DFT results

Hf3MoSe6 in #148 by r2SCAN meta-GGA → density of states within about 0.2 eV of the Fermi level 0.427 states/eV per atom, spin polarisation near the Fermi level 2.49 %, largest spin moment on one atom 1.558 μB